Computed values

lanthanum platinum bismuth antimonide (La2Pt4BiSb3) (space group P-4m2, #115) was studied in DFT (r2SCAN), where its real part of the dielectric constant at a wavelength of 633 nm equals 0.90 and its ε_2 at 633 nm equals 18.
Ac3SnN (space group Pm-3m) was studied in r2SCAN+rVV10, where its real part of the dielectric constant at a wavelength of 633 nm equals 0.55 and its ε_2 at 633 nm equals 18.